Calculated properties

fluorinated monoclinic ZrO2(-111), with 18.0 F per nm², reaction Zr* + THF(g) → Zr(THF)* at a top Zr atom (originally bonded to 6 F; already out on the surface, 6.4 Å from its lattice site), in a rebuilt form of the surface, 1.33 nm² cell
functional: r2SCAN+rVV10
remark: not checked against measurements; includes a rearrangement of the surface; the surface has many rebuilt forms, and lower ones may exist; the surface is metastable, as it has a lower form
reaction energy of the ligand's uptake: -1.59 eV

5-fold site on the GaF3(01-12) surface, reaction Ga* + F* + Hdmae(g) → Ga(dmae)* + HF(g) (dmae = 2-dimethylaminoethoxide) at a top Ga atom (originally bonded to 5 F), surface area of 2.01 nm² per cell
functional: HSE06-D3(BJ)//r2SCAN+rVV10
remark: not checked against measurements
reaction energy of the ligand's uptake: -1.38 eV

β-ZrF4(100), reaction Zr* + N2H4(g) → Zr(N2H4)* at a top Zr atom (originally bonded to 6 F), 1.54 nm² cell
functional: RPBE//r2SCAN+rVV10
remark: not checked against measurements; a state may be metastable
reaction energy of the ligand's uptake: -0.76 eV

β-phase PbF2(111), reaction PbBr* + F* + SiBr4(g) → PbBr2* + SiFBr3(g) at a top Pb atom (originally bonded to 7 F), surface area of 1.35 nm² per cell
functional: RPBE//r2SCAN+rVV10
remark: not checked against measurements; may include a rearrangement of the surface
reaction energy of the ligand's uptake: -0.23 eV

α-AlF3(01-12) with one added AlF3 unit, reaction Al(acnac)2* + F* + Hacnac(g) → Al(acnac)3* + HF(g) (acnac = 4-iminopent-2-en-2-olate) at the added Al atom (originally bonded to 5 F), 1.92 nm² cell
functional: ωB97M-V//r2SCAN+rVV10
remark: not checked against measurements; a state may be metastable; crowded by its periodic images
reaction energy of the ligand's uptake: -0.49 eV

AlN(0001), with three F for every four top Al atoms, reaction Al* + F* + C2H6(g) → Al(C2H5)* + HF(g) at a top Al atom (originally bonded to 3 N and 3 F), 1.33 nm² cell
functional: RPBE//r2SCAN+rVV10
remark: not checked against measurements; the polar slab has an unscreened field
reaction energy of the ligand's uptake: 2.21 eV

β-phase ZrF4(-111), reaction Zr(NMe2)3* + F* + HNMe2(g) → Zr(NMe2)4* + HF(g) at a top Zr atom (originally bonded to 6 F), surface area of 1.80 nm² per cell
functional: r2SCAN+rVV10
remark: not checked against measurements; a state may be metastable
reaction energy of the ligand's uptake: 1.38 eV

F-covered GaN(0001) having three F atoms for each four uppermost Ga, reaction Ga(Me2amd)2* + F* + H(Me2amd)(g) → Ga(Me2amd)3* + HF(g) (Me2amd = N,N'-dimethylacetamidinate) at a top Ga atom (originally bonded to 3 N and 3 F), surface area of 1.40 nm² per cell
functional: RPBE//r2SCAN+rVV10
remark: not checked against measurements; a state may be metastable; the polar slab has an unscreened field
reaction energy of the ligand's uptake: 1.50 eV

(10-14) MgCl2 surface, reaction Mg* + Cl* + Htfac(g) → Mg(tfac)* + HCl(g) (tfac = trifluoroacetylacetonate) at a top Mg atom (originally bonded to 5 Cl), surface area of 1.56 nm² per cell
functional: rev-vdW-DF2//r2SCAN+rVV10
remark: not checked against measurements
reaction energy of the ligand's uptake: -0.06 eV

fluorinated rutile SnO2(110) (9.3 F/nm²), reaction Sn(C2H5)* + F* + C2H6(g) → Sn(C2H5)2* + HF(g) at a top Sn atom (originally bonded to 5 O and 1 F), surface area of 1.29 nm² per cell
functional: r2SCAN+rVV10
remark: not checked against measurements; a state may be metastable; sensitive to the slab's thickness
reaction energy of the ligand's uptake: 3.46 eV

amorphous-phase HfOF2, reaction Hf(NMe2)2* + F* + HNMe2(g) → Hf(NMe2)3* + HF(g) at a top Hf atom (originally bonded to 6 F), surface area of 1.39 nm² per cell
functional: HSE06-D3(BJ)//r2SCAN+rVV10
remark: not checked against measurements; one site of one small amorphous model
reaction energy of the ligand's uptake: 1.11 eV

(0001) LaF3 surface, reaction La(dmae)* + F* + Hdmae(g) → La(dmae)2* + HF(g) (dmae = 2-dimethylaminoethoxide) at a top La atom (originally bonded to 9 F), surface area of 1.33 nm² per cell
functional: r2SCAN+rVV10
remark: not checked against measurements; a state may be metastable; crowded by its periodic images
reaction energy of the ligand's uptake: -0.01 eV

ZnF2(110), reaction Zn* + CH3CN(g) → Zn(CH3CN)* at a top Zn atom (originally bonded to 5 F), 1.65 nm² cell
functional: r2SCAN+rVV10
remark: not checked against measurements
reaction energy of the ligand's uptake: -1.35 eV

(001) CuCl2 surface, reaction Cu* + SMe2(g) → Cu(SMe2)* at a top Cu atom (originally bonded to 4 Cl), surface area of 1.67 nm² per cell
functional: rev-vdW-DF2//r2SCAN+rVV10
remark: not checked against measurements; a lower magnetic state may exist; a state may be metastable; its electronic state is in doubt
reaction energy of the ligand's uptake: -0.60 eV

chlorinated (-111) facet of m-HfO2 carrying 9.2 Cl per square nanometre, reaction Hf* + Cl* + Hacnac(g) → Hf(acnac)* + HCl(g) (acnac = 4-iminopent-2-en-2-olate) at a top Hf atom (originally bonded to 4 O and 3 Cl), surface area of 1.31 nm² per cell
functional: r2SCAN+rVV10
remark: not checked against measurements; includes the strain of a crowded layer; may include a rearrangement of the surface
reaction energy of the ligand's uptake: -1.23 eV

(111) SrF2 surface, reaction Sr* + en(g) → Sr(en)* (en = ethylenediamine) at a top Sr atom (originally bonded to 7 F), surface area of 1.29 nm² per cell
functional: ωB97M-V//r2SCAN+rVV10
remark: not checked against measurements
reaction energy of the ligand's uptake: -0.89 eV